Calculated properties

crystal; symmetry; case; method; work function [eV]
Ca2N2I; C2/c; (010) surface plane, 6.1 Å thin film; PBEsol; 2.7
MgIrRhAl; F-43m; (110) surface plane, 8.5 Å thin film; vdW-DF2; 4.7